DFT results

Crystal	Case	Theory	Remark	Result
ferroelectric SrBi2Ta2O9	substitutional manganese impurity at the strontium site	HSE06	less sure for a partly filled d or f shell; the host's gap is unsure; this method missed its lab check	E(+1/0) - E_VBM 1.60 eV; E_CBM - E(+1/0) 2.16 eV
an extra Br atom in amorphous WN	in one cell, at the most stable site, with nearby atoms W 2.55, W 2.73, N 2.79, N 2.81, W 2.84, N 2.88 Å away	r²SCAN	a most stable site has a host atom moved to another place, and a lower one may have been missed; a learned potential made the glass	ν_min of the three Br modes (host fixed) 144 cm-1; Br vibrational frequency (host atoms fixed, middle of three modes) 156 cm-1; ν_max of the three Br modes (host fixed) 215 cm-1